Calculated properties

- neutral In–P bond hydrolysis in In(OH)2(H2O)–PH2 (InP cluster model) in water, 1 further explicit water, in pure water, hydrolysis: DLPNO-CCSD(T)/CBS//B3LYP-D4 plus ωB97M-V/SMD solvation (remark: this method missed its lab check; in ωB97M-V/SMD it lies below a neighboring minimum, so is no barrier from that side; includes the metal's uptake of water; the metal may hold too few waters) G(TS2) − G(separated reactants) for the In–P bond-breaking step at 25 °C 50.3 kJ mol⁻¹
- aqueous Hf(OH)2F-OHf(OH)3 + H3PO4 reaction (Hf–O cleavage, HfO2 cluster model), with 3 extra explicit water molecules and 1 M etchant, route where the new group first attaches to the metal: LC-ωPBE-D3(BJ)/SMD//B3LYP-D4 (remark: this method missed its lab check; in ωB97M-V/SMD it lies below a neighboring minimum, so is no barrier from that side; includes the metal's uptake of water; the metal may hold too few waters; forms with a further bridge, which can be much lower, were left out) Gibbs energy ΔG of transition state 2 (transfer of hydrogen) relative to the infinitely separated reactants at 25 °C -94.7 kJ mol⁻¹